First-principles data

[r2SCAN+rVV10] EtCOOH adsorbed on Si0.5Ge0.5(100)-(2×1), with one H on each dimer atom, non-dissociative adsorption, θ = 0.82 nm⁻² (remark: one random arrangement of the alloy; at best metastable, as a reacted form is lower in r2SCAN+rVV10): shortest nonbonded distance from adsorbate O to surface Ge = 3.16 Å, largest change in C-O bond length on adsorption = -0.011 Å